{"compound": "LaSc3Se4O4", "space_group": "C2", "method": "PBEsol", "elastic Debye temperature [K]": 334.0}
{"compound": "CsIBr2", "space_group": "R-3m", "method": "AM05", "elastic Debye temperature [K]": 106.5}
{"compound": "NaBHfO4", "space_group": "I-4", "method": "HISS", "elastic Debye temperature [K]": 361.5}
{"compound": "NaS2F2", "space_group": "C2/m", "method": "PBEsol", "elastic Debye temperature [K]": 326.1}
{"compound": "AlGa3Te6", "space_group": "P1", "method": "B3LYP", "elastic Debye temperature [K]": 178.3}
{"compound": "Ca2Zn2O2SeTe", "space_group": "P3m1", "method": "PBEsol", "elastic Debye temperature [K]": 303.5}
{"compound": "Y2RhAgAl4", "space_group": "Amm2", "method": "PBEsol", "elastic Debye temperature [K]": 381.2}
{"compound": "Ta3In", "space_group": "P4/mmm", "method": "PBEsol", "elastic Debye temperature [K]": 291.8}
{"compound": "InBiTe2", "space_group": "C2/m", "method": "PBEsol", "elastic Debye temperature [K]": 101.9}
{"compound": "WN", "space_group": "Pnma", "method": "PET-OMAD-S (machine-learned potential)", "elastic Debye temperature [K]": 517.1}
{"compound": "Sc3Se2S2", "space_group": "C2/m", "method": "HSE06", "elastic Debye temperature [K]": 404.8}
{"compound": "BaAgSbSe3", "space_group": "P2_1/m", "method": "PBEsol", "elastic Debye temperature [K]": 203.1}
{"compound": "Al2PBi", "space_group": "I-42d", "method": "PBEsol", "elastic Debye temperature [K]": 294.4}
{"compound": "In2AsSb", "space_group": "R-3m", "method": "PBEsol", "elastic Debye temperature [K]": 209.1}
{"compound": "BaCa2S3", "space_group": "P-3m1", "method": "PBEsol", "elastic Debye temperature [K]": 354.6}
{"compound": "Al4PtNi", "space_group": "Cmmm", "method": "PBEsol", "elastic Debye temperature [K]": 260.0}
{"compound": "Pb3ZnS4", "space_group": "P4/mmm", "method": "HISS", "elastic Debye temperature [K]": 221.3}
{"compound": "KAgTe", "space_group": "P63/mmc", "method": "PBEsol", "elastic Debye temperature [K]": 189.3}
{"compound": "Pd3CuAg2O6", "space_group": "P2/m", "method": "HSE06", "elastic Debye temperature [K]": 287.2}
{"compound": "YScCd", "space_group": "I4mm", "method": "PBEsol", "elastic Debye temperature [K]": 212.4}
{"compound": "KGaSnS4", "space_group": "I-4", "method": "PBEsol", "elastic Debye temperature [K]": 197.4}
{"compound": "Na4BaSb2", "space_group": "R-3m", "method": "PBEsol", "elastic Debye temperature [K]": 217.6}
{"compound": "K4PdPtH4", "space_group": "Cmmm", "method": "PBEsol", "elastic Debye temperature [K]": 204.6}
{"compound": "MgAgCu2", "space_group": "P4/mmm", "method": "PBEsol", "elastic Debye temperature [K]": 319.7}
{"compound": "MgZnSi2As4", "space_group": "I-4", "method": "PBEsol", "elastic Debye temperature [K]": 338.3}
{"compound": "ScZn2In", "space_group": "P4/mmm", "method": "PBEsol", "elastic Debye temperature [K]": 330.0}
{"compound": "Si4GeSn3", "space_group": "P2", "method": "HSE06", "elastic Debye temperature [K]": 359.7}
{"compound": "Ti2Pt2PbSi", "space_group": "R3m", "method": "PBEsol", "elastic Debye temperature [K]": 294.4}
{"compound": "Mg3PBr3", "space_group": "Pm", "method": "PBEsol", "elastic Debye temperature [K]": 179.5}
{"compound": "MgB2Se4", "space_group": "I4/m", "method": "PBEsol", "elastic Debye temperature [K]": 275.8}
{"compound": "CaMgPCl", "space_group": "R-3m", "method": "rVV10", "elastic Debye temperature [K]": 358.4}
{"compound": "WRuAl", "space_group": "I4mm", "method": "PBEsol", "elastic Debye temperature [K]": 447.9}